Calculated properties

## gaseous Si(nBu)Cl2, name: butyldichlorosilicon
binary-encounter-Bethe (BEB) theory on Hartree-Fock orbitals with an ωB97M-V threshold results
remark: not checked against measurements
Maxwellian electron-impact ionization rate coefficient at Te = 2 eV: 4.6e-16 m³/s
Maxwellian electron-impact ionization rate coefficient at Te = 3 eV: 3.5e-15 m³/s
Maxwellian electron-impact ionization rate coefficient at Te = 5 eV: 2.4e-14 m³/s
Maxwellian electron-impact ionization rate coefficient at Te = 10 eV: 1.3e-13 m³/s

## gaseous N2F4, name: tetrafluorohydrazine
binary-encounter-Bethe (BEB) theory on Hartree-Fock orbitals with an ωB97M-V threshold results
remark: not checked against measurements
Maxwellian electron-impact ionization rate coefficient at Te = 2 eV: 1.6e-17 m³/s
Maxwellian electron-impact ionization rate coefficient at Te = 3 eV: 2.2e-16 m³/s
Maxwellian electron-impact ionization rate coefficient at Te = 5 eV: 2.5e-15 m³/s
Maxwellian electron-impact ionization rate coefficient at Te = 10 eV: 2.3e-14 m³/s

## gaseous c-C3F6, name: hexafluorocyclopropane
binary-encounter-Bethe (BEB) theory on Hartree-Fock orbitals with an ωB97M-V threshold results
remark: not checked against measurements
Maxwellian electron-impact ionization rate coefficient at Te = 2 eV: 3.9e-17 m³/s
Maxwellian electron-impact ionization rate coefficient at Te = 3 eV: 4.4e-16 m³/s
Maxwellian electron-impact ionization rate coefficient at Te = 5 eV: 4.2e-15 m³/s
Maxwellian electron-impact ionization rate coefficient at Te = 10 eV: 3.4e-14 m³/s

## gaseous MgF(NH2), name: amidofluoromagnesium
binary-encounter-Bethe (BEB) theory on Hartree-Fock orbitals with an ωB97M-V threshold results
remark: not checked against measurements
Maxwellian electron-impact ionization rate coefficient at Te = 2 eV: 1.9e-16 m³/s
Maxwellian electron-impact ionization rate coefficient at Te = 3 eV: 1.3e-15 m³/s
Maxwellian electron-impact ionization rate coefficient at Te = 5 eV: 8.1e-15 m³/s
Maxwellian electron-impact ionization rate coefficient at Te = 10 eV: 4.1e-14 m³/s

## gaseous AlH3, name: aluminium trihydride
binary-encounter-Bethe (BEB) theory on Hartree-Fock orbitals with an ωB97M-V threshold results
remark: not checked against measurements
Maxwellian electron-impact ionization rate coefficient at Te = 2 eV: 1.5e-16 m³/s
Maxwellian electron-impact ionization rate coefficient at Te = 3 eV: 1.3e-15 m³/s
Maxwellian electron-impact ionization rate coefficient at Te = 5 eV: 8.6e-15 m³/s
Maxwellian electron-impact ionization rate coefficient at Te = 10 eV: 4.1e-14 m³/s

## gaseous TiCl3(StBu), name: (tert-butanethiolato)trichlorotitanium
binary-encounter-Bethe (BEB) theory on Hartree-Fock orbitals with an ωB97M-V threshold results
remark: not checked against measurements; Hartree-Fock's electronic state may differ from DFT's
Maxwellian electron-impact ionization rate coefficient at Te = 2 eV: 4.3e-16 m³/s
Maxwellian electron-impact ionization rate coefficient at Te = 3 eV: 4e-15 m³/s
Maxwellian electron-impact ionization rate coefficient at Te = 5 eV: 2.9e-14 m³/s
Maxwellian electron-impact ionization rate coefficient at Te = 10 eV: 1.7e-13 m³/s

## gaseous SbCl2(OEt), name: dichloro(ethoxo)antimony
binary-encounter-Bethe (BEB) theory on Hartree-Fock orbitals with an ωB97M-V threshold results
remark: not checked against measurements
Maxwellian electron-impact ionization rate coefficient at Te = 2 eV: 2.5e-16 m³/s
Maxwellian electron-impact ionization rate coefficient at Te = 3 eV: 2.5e-15 m³/s
Maxwellian electron-impact ionization rate coefficient at Te = 5 eV: 1.9e-14 m³/s
Maxwellian electron-impact ionization rate coefficient at Te = 10 eV: 1.1e-13 m³/s

## gaseous Ge(SiMe3)Cl3, name: trichloro(trimethylsilyl)germane
binary-encounter-Bethe (BEB) theory on Hartree-Fock orbitals with an ωB97M-V threshold results
remark: not checked against measurements
Maxwellian electron-impact ionization rate coefficient at Te = 2 eV: 3.7e-16 m³/s
Maxwellian electron-impact ionization rate coefficient at Te = 3 eV: 3.6e-15 m³/s
Maxwellian electron-impact ionization rate coefficient at Te = 5 eV: 2.7e-14 m³/s
Maxwellian electron-impact ionization rate coefficient at Te = 10 eV: 1.6e-13 m³/s

## gaseous ZnCl(OAc), name: (acetato)chlorozinc
binary-encounter-Bethe (BEB) theory on Hartree-Fock orbitals with an ωB97M-V threshold results
remark: not checked against measurements
Maxwellian electron-impact ionization rate coefficient at Te = 2 eV: 1.8e-16 m³/s
Maxwellian electron-impact ionization rate coefficient at Te = 3 eV: 1.7e-15 m³/s
Maxwellian electron-impact ionization rate coefficient at Te = 5 eV: 1.3e-14 m³/s
Maxwellian electron-impact ionization rate coefficient at Te = 10 eV: 7.3e-14 m³/s

## gaseous TiCl3(NEt2), name: trichloro(diethylamido)titanium
binary-encounter-Bethe (BEB) theory on Hartree-Fock orbitals with an ωB97M-V threshold results
remark: not checked against measurements; Hartree-Fock's electronic state may differ from DFT's
Maxwellian electron-impact ionization rate coefficient at Te = 2 eV: 3.6e-16 m³/s
Maxwellian electron-impact ionization rate coefficient at Te = 3 eV: 3.5e-15 m³/s
Maxwellian electron-impact ionization rate coefficient at Te = 5 eV: 2.6e-14 m³/s
Maxwellian electron-impact ionization rate coefficient at Te = 10 eV: 1.5e-13 m³/s

## gaseous TeO2Br2, name: dibromodioxotellurium
binary-encounter-Bethe (BEB) theory on Hartree-Fock orbitals with an ωB97M-V threshold results
remark: not checked against measurements
Maxwellian electron-impact ionization rate coefficient at Te = 2 eV: 1.6e-16 m³/s
Maxwellian electron-impact ionization rate coefficient at Te = 3 eV: 1.7e-15 m³/s
Maxwellian electron-impact ionization rate coefficient at Te = 5 eV: 1.4e-14 m³/s
Maxwellian electron-impact ionization rate coefficient at Te = 10 eV: 8e-14 m³/s

## gaseous Ir(hfac)(C2H4)2, name: bis(ethylene)(hexafluoroacetylacetonato)iridium
binary-encounter-Bethe (BEB) theory on Hartree-Fock orbitals with an ωB97M-V threshold results
remark: not checked against measurements; Hartree-Fock's electronic state may differ from DFT's
Maxwellian electron-impact ionization rate coefficient at Te = 2 eV: 7e-16 m³/s
Maxwellian electron-impact ionization rate coefficient at Te = 3 eV: 5e-15 m³/s
Maxwellian electron-impact ionization rate coefficient at Te = 5 eV: 3.1e-14 m³/s
Maxwellian electron-impact ionization rate coefficient at Te = 10 eV: 1.7e-13 m³/s